Computed values

At the vdW-DF level, MnFeZn$_4$ [P4/mmm] (-0.8% [100] uniaxial strain) shows a magnetic moment per atom of 0.89 μ_B/atom.

According to r²SCAN+SOC, TiTaCoAl$_5$ [P4/mmm] (remark: not the ground state) has a DOS within ~0.2 eV of E$_F$ of 0.502 states/eV per atom, a largest atomic spin magnetic moment of 2.077 μ_B and a maximum absolute local orbital moment of 0.115 μ_B.

At the HISS level, Ba$_2$Au$_4$ZnGaIn$_2$ [C222] shows a DOS within ~0.2 eV of E$_F$ of 0.471 states/eV per atom.

At the DFT-LDA level, TiW$_3$ [P4/nmm] shows a DOS within ~0.2 eV of E$_F$ of 0.973 states/eV per atom.

At the MACE-MPA-0 (machine-learned potential) level, Ag3NiAl4 [P4/mmm] shows a C$_{44}$ of 18.07 GPa, a VRH Poisson's ratio of 0.381, an aggregate compressional wave velocity V$_P$ of 4.267 km/s, a polycrystalline shear wave velocity of 1.871 km/s and a Debye temperature from elastic constants of 252.7 K.

At the r2SCAN meta-GGA level, PdSnF$_6$ [R$\bar{3}$] (+1.5% biaxial strain parallel to (0001), zero out-of-plane strain) shows a DOS within ~0.2 eV of E$_F$ of 0.847 states/eV per atom, an energy difference ΔE with respect to the unstrained lattice of 0.266 meV/atom and a ⟨σ$_∥$⟩ (tension positive) of 0.282 GPa.

According to HSE06 hybrid DFT, Ti$_4$Ga$_3$Si$_5$ [Cm] has a calculated band gap of 0.00 eV.

At the r2SCAN meta-GGA level, ZrRuN [P4/nmm] shows a calculated density of 8.897 g/cc, a mean nearest-neighbour (NN) spacing of 2.138 Å, a unit-cell parameter a of 3.143 Å, a unit-cell parameter c of 7.794 Å and an average distance from the Ru site to the atoms in its nearest-neighbour shell of 2.090 Å.

At the HSE06+D3 level, CSe [Pnma] shows a calculated E$_g$^dir of 4.237 eV.

At the DFT (PBEsol) level, Sc$_3$Rh$_2$Ag [P4/mmm] shows an average volume per atom of 17.3 Å³ per atom.

According to DFT (PBEsol), Mg$_4$Pt$_3$AuAl$_2$ [C2] has a DOS within ~0.4 eV of E$_F$ of 0.314 states/eV per atom, a shear modulus (VRH average) of 47.41 GPa, an aggregate Young's modulus Y (VRH) of 123.7 GPa, an ω$_{max}$(Γ) of the simulation cell of 420.2 1/cm, a VRH Poisson's ratio of 0.304 and an aggregate compressional wave velocity V$_P$ of 4.364 km/s.

At the HISS level, Ag$_2$ZnGeSe$_2$Te$_2$ [C2] shows a conduction-band effective mass of 0.12 m_0.